Calculated properties

Formula  Symmetry  Case  Theory  Remark  on-site magnetic moment of the Re point defect, component along the net moment of the supercell [μ_B]
Au  Fm-3m  Re on Au's site  PBEsol  it's magnetic in only some functionals; its electronic state is unsure  0.00